We ran r2SCAN meta-GGA on monoclinic PbTe (P2$_1$/m) (pressure: 1.5 GPa) and found that its softest optical mode frequency at q = 0 (negative if unstable) is 25.52 cm^-1.